With r2SCAN meta-GGA, we obtain for oxygen interstitial close to the amorphous HfO<sub>2</sub>/amorphous In<sub>3</sub>GaZn<sub>2</sub>O<sub>8</sub> interface (distance to interface 1 = 5.1 Å, in a-HfO<sub>2</sub>, local coordination 3 Hf + 1 O at q = +2, 3 Hf at q = -2) (remark: one site in one model; a metastable level in HSE06; the glass itself may hold the carrier; includes a wider rearrangement of the stack; the defect moves or rebonds away from this site; the same calculation in HSE06 missed its lab check) an ε(-1/-2) − E<sub>VBM</sub>, a-In<sub>3</sub>GaZn<sub>2</sub>O<sub>8</sub> of 0.13 eV.